Simulation summary

With DFT (r2SCAN), we obtain for Co on the Sc site at the Σ3 (112)[1-10] symmetric tilt GB in L1_2 Al3Sc (with 0.61 solute atoms per square nanometre) (remark: not checked against measurements) a segregation energy from the same sort of site in bulk Al3Sc (negative if bound) at the most stable site of -1.28 eV.